DFT results

initially bare TiN(100), then modified (N replaced by O: 2.8 per nm²), recoil ejection of O from the surface, PKA: O with 5 O–Ti bonds to the surface, depth from topmost atom: 0.14 Å, E_PKA = 9.485 eV, direction: outward normal, cell: 0.71 nm², temperature: 0 K, one trajectory by r2SCAN molecular dynamics => magnetic moment within the O's atomic spheres (at 49.74 fs) 1.12 μB, magnetic moment within the O's atomic spheres (at 62.43 fs) 1.19 μB
SiO2 in the α-cristobalite phase with 4.9 F atoms per nm² on its (101) facet, recoil ejection of O from the surface, PKA: O with 2 O–Si bonds to the surface, depth from topmost atom: 1.42 Å, E_PKA = 11.92 eV, direction: outward normal, cell: 1.63 nm², temperature: 0 K, one trajectory by r2SCAN molecular dynamics => magnetic moment within the O's atomic spheres (at 92.49 fs) 1.57 μB, magnetic moment within the O's atomic spheres (at 128.42 fs) 1.57 μB
clean monoclinic HfO2(-111) surface, recoil ejection of O from the surface, PKA: O with 3 O–Hf bonds to the surface, depth from topmost atom: 0.46 Å, E_PKA = 10.77 eV, direction: outward normal, cell: 1.31 nm², temperature: 0 K, one trajectory by r2SCAN molecular dynamics => magnetic moment within the O's atomic spheres (at 56.74 fs) 1.28 μB, magnetic moment within the O's atomic spheres (at 71.35 fs) 1.32 μB